| formula | case | theory | remark | defect segregation energy, E_seg, from the Al3Sc bulk to the boundary (negative for attraction) [eV] |
|---|---|---|---|---|
| diffusion of the interstitial O along the Σ5 (310)[001] symmetric tilt grain boundary in L12 Al3Sc | - | PBEsol | not checked against measurements | -0.85 |
| diffusion of the Sc self-interstitial along the coincidence interface of Al3Sc(111) with N-terminated TiN(111) | matched at 1:4 surface cells, rotated by 0°, TiN strained by -3.4% and -3.4% | r2SCAN | this method missed its lab check; an idealized interface; the defect's lowest form includes an antisite, and might come apart | -2.06 |
| diffusion of the interstitial H along the coincidence interface of Al3Sc(111) with O-terminated α-quartz SiO2(0001) | matched at 3:4 surface cells, rotated by 30°, SiO2 strained by 1.7% and 1.7% | r2SCAN | this method missed its lab check; an idealized interface; a lower structure may exist | -1.41 |
| diffusion of the Sc vacancy along the coincidence interface of Al3Sc(111) with two sheets of graphene | matched at 3:16 surface cells, rotated by 30°, graphene strained by 1.8% and 1.8% | RPBE+D4 | the same calculation in r2SCAN missed its lab check; an idealized interface | 0.00 |
| diffusion of the Al vacancy along the coincidence interface of Al3Sc(111) with Ta-terminated WC-type TaN(0001) | matched at 1:4 surface cells, rotated by 0°, TaN strained by -1.6% and -1.6% | r2SCAN | this method missed its lab check; an idealized interface | 0.27 |